DFT results

Calculations on a pair made of the C self-interstitial and a B substitutional on C in 4H-carborundum (P6₃mc, No. 186) (4H polytype, -1 charge state, C site with 4 Si neighbors at 1.89 Å) with DFT (r2SCAN) (remark: such values missed their lab check) yield an initial-state C 1s binding-energy shift from the perfect crystal (one atom 0.7 Å from the defect's centre) of -1.79 eV, an initial-state C 1s binding-energy shift from the perfect crystal (one atom 2.9 Å from the defect's centre) of -0.65 eV, an initial-state C 1s binding-energy shift from the perfect crystal (mean over 2 atoms 3.0 Å from the defect's centre) of -0.94 eV, an initial-state C 1s binding-energy shift from the perfect crystal (one atom 3.1 Å from the defect's centre) of -0.42 eV, an initial-state C 1s binding-energy shift from the perfect crystal (one atom 3.2 Å from the defect's centre, the lower in value of 2 sorts there) of -0.45 eV and an initial-state C 1s binding-energy shift from the perfect crystal (one atom 3.2 Å from the defect's centre, the higher in value of 2 sorts there) of -0.39 eV.